{"formula": "RhAl (rhodium aluminide)", "sg": "Pm-3m, #221", "case": "freestanding 1.04 nm thick membrane with (100) surface orientation, made, 7 atomic planes thick, aluminum outermost on each side", "xc": "DFT-r2SCAN", "remark": "the relaxation wasn't fully converged; magnetic here, unlike the bulk, perhaps spuriously", "relaxed d_1,2 (top layer = 1) [Å]": 1.412, "relaxed d_2,3 (top layer = 1) [Å]": 1.550, "relaxed d_3,4 (top layer = 1) [Å]": 1.499}
{"formula": "Co (cobalt metal)", "sg": "Fm-3m, #225", "case": "freestanding 1.2 nm thick membrane with (111) surface orientation, made, number of atomic layers N = 6", "xc": "DFT-PBEsol", "relaxed d_1,2 (top layer = 1) [Å]": 1.935, "relaxed d_2,3 (top layer = 1) [Å]": 2.044, "relaxed d_3,4 (top layer = 1) [Å]": 1.973}